Computed values

| Crystal | Symmetry | Method | Remark | Result |
|---|---|---|---|---|
| PdCoZr$_{2}$ | C2/m | DFT-r2SCAN | - | minimum zirconium–cobalt bond distance d$_{min}$ 2.62 angstrom; minimum zirconium–palladium bond distance d$_{min}$ 2.81 angstrom |
| Al$_{5}$Ni$_{2}$Zr | I4/mmm | DFT-r2SCAN | - | unscreened intraband plasma energy 4.20 eV; smallest principal Drude plasma energy ħω_p 2.91 eV; first (lowest) plasmon energy 17.30 eV; solar absorptance at zero transmittance 45 %; luminous transmittance T$_{lum}$ for a 10 nm thin film 24 %; width of the photon-energy range with hyperbolic dispersion 0.00 eV |
| CaPdIrO6 | P-31c | DFT-r2SCAN | - | AFM ordering temperature (T$_{N}$) 50 K; T$_{MF}$ 60 K; Weiss temperature θ$_{W}$ -9.9 K; magnon bandwidth W 13 meV; speed of the fastest magnons 4.6 km/s |
| Al$_{4}$V$_{2}$Nb | I4/mmm | DFT-r2SCAN | - | nearest-neighbour V–V distance 2.56 angstrom; nearest-neighbour Al–Al distance 2.58 angstrom; minimum niobium–aluminum bond distance d$_{min}$ 2.76 angstrom |
| YMgRhPt | F-43m | DFT-r2SCAN | - | average volume per atom 18 Å³/atom |
| InMnNaBr$_{4}$ | P2$_{1}$/m | r²SCAN+U+rVV10 | - | effective mass m$_{n}$* for electrons 2° away from the c axis 0.57 m_e; electron effective mass m$_{e}$* along the b direction 1.3 m_e; effective electron mass at 2° to the a* axis 5.1 m_e |
| Cr$_{2}$K$_{3}$Cl$_{9}$ | P6$_{3}$/m | r²SCAN+U+rVV10 | - | theoretical band gap 2.8 eV |
| CaLaY2Te4 | P2/m | r²SCAN+rVV10 | - | formation enthalpy -1.7 eV/atom |
| C26H36N2O10Zn | C2 | r²SCAN+rVV10 | - | formation enthalpy -0.4 eV/atom |
| MoInBa$_{2}$O$_{6}$ | I4/mmm | r²SCAN+U | - | minimum molybdenum–oxygen bond distance d$_{min}$ 1.90 angstrom; minimum indium–oxygen bond distance d$_{min}$ 2.15 angstrom; minimum barium–oxygen bond distance d$_{min}$ 2.92 angstrom |
| Y4FeBi | C2/c | DFT-r2SCAN | - | average volume per atom 28 Å³/atom |
| Zn$_{7}$Au | Fm$\bar{3}$m | DFT-r2SCAN | - | real part ε$_{1}$ of the complex permittivity for 633 nm light -34; imaginary dielectric function ε$_{2}$(633 nm) 10 |
| Al$_{2}$Pt$_{5}$Ni | Pbam | DFT-r2SCAN | - | product of resistivity and electron mean free path along the least favourable axis 19.7 ×10⁻¹⁶ Ω m²; spin polarisation of the current -2 % |
| CoNa₂Cl₄ | Pnma | r²SCAN+U | - | bulk modulus B$_{0}$ 19 GPa |
| Ir$_{3}$ScBa$_{4}$O$_{12}$ | R$\bar{3}$m | DFT-r2SCAN | - | average volume per atom 14 Å³/atom |
| VPbOF$_{5}$ | Pbcm | r²SCAN shifted to the HSE06 gap | - | index of refraction for a-polarized light (589 nm) 1.88; b-axis refractive index at 589 nm 1.86; RI at 589 nm (along c) 1.83 |
| Li$_{2}$CsCl$_{2}$F | Cmcm | r²SCAN+rVV10 shifted to the HSE06 gap | - | index of refraction for a-polarized light (589 nm) 1.57; b-axis refractive index at 589 nm 1.56; RI at 589 nm (along c) 1.57 |
| Cs2PtCl4F2 | I4/mmm | r²SCAN+rVV10 | - | Cs 5p orbital occupancy per atom 6.0; band center ε_5p − E$_{VBM}$ of occupied Cs states -6.04 eV; Pt 5d orbital occupancy per atom 7.8; band center ε_5d − E$_{VBM}$ of occupied Pt states -3.23 eV; Cl 3p orbital occupancy per atom 5.4; band center ε_3p − E$_{VBM}$ of occupied Cl states -1.78 eV |
| YPd6Au5 | Cmmm | DFT-r2SCAN | - | mean Bader effective charge Q$_{B}$ of Y 1.78 e; mean Bader effective charge Q$_{B}$ of Pd -0.11 e; mean Bader effective charge Q$_{B}$ of Au -0.22 e |
| PdRhSr₆ | Amm2 | r²SCAN+rVV10 | - | product of resistivity and electron mean free path along the least favourable axis 46.8 ×10⁻¹⁶ Ω m² |
| FeAl2S4 | I-4 | r²SCAN shifted to the HSE06 gap | - | n$_{o}$(589 nm) 2.11; RI at 589 nm (along c) 2.12 |
| Sn4AsTeSe2 | P2/m | r²SCAN+rVV10 | - | C$_{46}$ 18.1 GPa |
| Zn$_{17}$ScY | R3m | DFT-r2SCAN | - | L* value 81; a* 0.00; CIELAB b* -6; CIELAB chroma 6 |
| Pd$_{5}$Mn$_{3}$ | Cmmm | DFT-r2SCAN | metallic, and in good metals electrons carry most of the heat | electronic thermal conductivity at 300 K from the Wiedemann–Franz law (PBEsol) 81 W m-1 K-1; B/G ratio 2.37; longitudinal wave speed c$_{L}$ 4.90 km/s; v$_{t}$ 2.55 km/s; average sound velocity 2.85 km/s; T$_{D}$ 345 K; minimum lattice thermal conductivity κ$_{min}$ 0.92 W m-1 K-1 |